r2SCAN+SOC gives neutral H at an interstitial site (H_i) in tetragonal Ru3HfSc2 in P4/mmm (24-atom cell) a density of states within about 0.4 eV of the Fermi level of 0.557 states/eV per atom. rev-vdW-DF2 predicts that W2MoReS8 in Imm2 (remark: doubtful: the average over energy may be far from the value at the Fermi level itself, and can even change the other way) has a density of states within about 0.4 eV of the Fermi level of 0.248 states/eV per atom. HSE06 gives Pd substituting for Au in Ti6PtAu in Pm-3 (1 in 4) a density of states within about 0.4 eV of the Fermi level of 0.788 states/eV per atom. HSE06 gives a Zn substitutional on Pt (Zn_Pt) in orthorhombic PtYMg5 in Cmcm (1 in 6) a density of states within about 0.4 eV of the Fermi level of 0.413 states/eV per atom.